[r²SCAN] Pt7Ga3 [C2/m]: bulk modulus B = 220 GPa
[r2SCAN+U] ScTi2O5 [Cc]: bulk modulus B = 187 GPa
[r²SCAN] Sc4HfAl3 [P4/mmm]: bulk modulus B = 82 GPa
[r²SCAN] Al2CO [P-4m2]: bulk modulus B = 164 GPa
[r2SCAN+rVV10] C3H9Li2NO7S [P-1]: bulk modulus B = 26 GPa
[r²SCAN] Sr5Ga2 [C2/c]: bulk modulus B = 20 GPa
[r2SCAN+rVV10] C6H10N3O6PZn [P-1]: bulk modulus B = 22 GPa
[r²SCAN] Y4PtAsSe2 [P2/m]: bulk modulus B = 76 GPa
[r²SCAN] Cu3In2GaSe6 [C2]: bulk modulus B = 64 GPa
[r²SCAN] Rh2GeSb [P21/m]: bulk modulus B = 161 GPa
[r²SCAN] MgZr3NiIr2Al2 [Amm2]: bulk modulus B = 148 GPa
[r²SCAN] Zn2Te2O7 [P1]: bulk modulus B = 67 GPa
[r²SCAN] SrZn4 [I4/mmm]: bulk modulus B = 56 GPa
[r²SCAN] LaPt3Cu2 [P6/mmm]: bulk modulus B = 167 GPa
[r2SCAN+rVV10] Y4AuTe2S [P2/m]: bulk modulus B = 70 GPa
[r²SCAN] Ag2W2O7 [P-1]: bulk modulus B = 66 GPa
[r²SCAN] MnNi2AuN [P4/mmm]: bulk modulus B = 195 GPa
[r²SCAN] Sc2ZrAl2 [Cmcm]: bulk modulus B = 85 GPa
[r²SCAN] ScHf2NbC4 [P2/m]: bulk modulus B = 241 GPa
[r2SCAN+rVV10] Rb4CdBr6 [R-3c]: bulk modulus B = 17 GPa
[r2SCAN+rVV10] MgH2P2O6·4H2O [P-1]: bulk modulus B = 41 GPa
[r²SCAN] BaGaIrO6 [P312]: bulk modulus B = 84 GPa
[r²SCAN] Y2Ni3Ir [R-3m]: bulk modulus B = 149 GPa
[r²SCAN] Sc2TiZn [P4/mmm]: bulk modulus B = 75 GPa